First-principles data

CoFe3Ni4 [R3m] by PET-OMat-S (machine-learned potential) => bulk modulus 43 GPa
ScAl5As5Se [P1] by r²SCAN => bulk modulus 88 GPa
Co3Mo4 [P6/mmm] by PBEsol => bulk modulus 291 GPa
Ta2Pd [P4/nmm] by rVV10 => bulk modulus 195 GPa
AsSe3Tl [P2_1] by PBEsol => bulk modulus 20 GPa
KNaPdS2 [Cmc2_1] by PBEsol => bulk modulus 39 GPa
AuCuPt4 [P4/mmm] by PET-OMat-S (machine-learned potential) => bulk modulus 200 GPa
Hf3PtSe8 [C2/m] by PET-OMAD-S+D3(BJ) (machine-learned potential) => bulk modulus 41 GPa
Cd4SiGe3P4As4 [P1] by SevenNet-l3i5 (machine-learned potential) => bulk modulus 59 GPa
ordered Cu2HgSn0.5Ge0.5S4 [Amm2] by PET-OMat-S (machine-learned potential) => bulk modulus 64 GPa
ordered Mg0.25Cd0.75S [P-43m] by r²SCAN => bulk modulus 60 GPa
Ba2Mg2PbGe [Imma] by PBEsol => bulk modulus 33 GPa